{"formula": "UMoSi (112) surface", "sg": "Pnma, no. 62", "xc": "DFT-r2SCAN", "work function [eV]": 3.83}
{"formula": "Ca7Cu16ZnS16", "sg": "C2", "case": "(201) surface", "xc": "DFT-r2SCAN", "γ_surf [J/m^2]": 0.39}
{"formula": "ScMoO2", "sg": "C2/c", "xc": "r2SCAN+U", "calculated minimum direct band gap [eV]": 0.58}
{"formula": "calcium zinc oxysulfide", "sg": "P6₃mc, no. 186", "xc": "DFT-r2SCAN", "shallow-donor binding energy in the hydrogenic effective-mass approximation [meV]": 44.5, "hydrogenic donor radius [Å]": 15.7, "effective static dielectric constant seen by a point charge": 10.3}